Calculated properties

an extra Y atom in amorphous SiO2 (Fermi level at mid-gap) was studied in HSE06 on r2SCAN geometries (remark: not checked against measurements; a learned potential made the glass), where its ground-state charge state equals 1 e. S substituting for N at an a-type threading edge dislocation (TED) in hexagonal GaN (space group P6_3mc) (Burgers vector 1/3⟨11-20⟩, line along [0001], glide plane (1-100), core structure: 5/7 ring, one defect per 10.4 Å of line) was studied in HSE06 on r2SCAN geometries (remark: not checked against measurements), where its lowest-formation-energy charge state in the dislocation core, E_F − E_V = 51% of E_g equals 1 e, its lowest-formation-energy charge state in the bulk crystal, E_F − E_V = 51% of E_g equals 1 e and its +1/-1 charge-state transition energy at the dislocation core, referenced to the bulk valence band edge equals 2.66 eV. Within r2SCAN+rVV10 on r2SCAN geometries, amorphous SnO2 with one added Al atom (electron chemical potential at midgap) (remark: not checked against measurements; a learned potential made the glass) is found to have a ground-state charge state of 3 e. Within HSE06 on r2SCAN geometries, the C vacancy at the Si core of the Lomer edge dislocation in cubic SiC (space group F-43m) (Burgers vector 1/2⟨110⟩, line along ⟨110⟩, glide plane (001), core structure: 5/7 ring, one defect per 12.3 Å of line) (remark: not checked against measurements; the crystal between the cell's cores is strongly sheared) is found to have an equilibrium charge state q at the dislocation core for E_F = E_VBM + E_g/2 of 2 e, a most stable charge state in the bulk with the Fermi level at mid-gap of 2 e, a +2/0 charge-state transition energy at the dislocation core, referenced to the bulk valence band edge of 1.43 eV, a bulk defect level (+2/+1) above E_v of 1.75 eV and a bulk defect level (+1/0) above E_v of 1.82 eV.